DFT results

Crystal, System, Method, Remark, Result
the reaction CHNH* → CNH* + H* on Si-terminated MnP-type RhSi(011) (axes b < a < c), -, optB88-vdW//rev-vdW-DF2, not checked against measurements, ΔEr (each adsorbed species calculated separately) 0.59 eV
reaction Ni(iPr-dad)2* → Ni(iPr-dad)* + iPr-dad* on Ni-terminated δ-Ni2Si(100) (axes b < a < c), "iPr-dad: 1,4-diisopropyl-1,4-diazabutadiene", r2SCAN+rVV10//rev-vdW-DF2, this method puts whole depositions too far uphill; may include the slab's own magnetism, ΔEr (each adsorbed species calculated separately) -2.36 eV
OH-terminated amorphous SiO2 (4.1 OH nm⁻²), "reaction O-[C3H9Si]* + Hf(NEtMe)4 → O-Hf(NEtMe)3* + [C3H9Si]NEtMe (Hf(NEtMe)4 = tetrakis(ethylmethylamido)hafnium) at a full inhibitor layer of (dimethylamino)trimethylsilane (bound by SiMe3(NMe2) + H* → SiC3H9* + C2H7N; 2.8 per nm²), 1.45 nm² supercell", r2SCAN+rVV10, not checked against measurements; one patch of a glass that a learned potential made; the slab has a lower form, "ΔE, separated reactants → adsorbed products -0.16 eV; E(separated products) − E(separated reactants) -0.23 eV"
reaction Ti(N(CH3)2)(NH3)(Cp)* → Ti(N(CH3)2)(NH2)(Cp)* + H* on N/Ti-terminated TiN(100), -, rev-vdW-DF2, this method puts whole depositions too far uphill, ΔEr (each adsorbed species calculated separately) -0.78 eV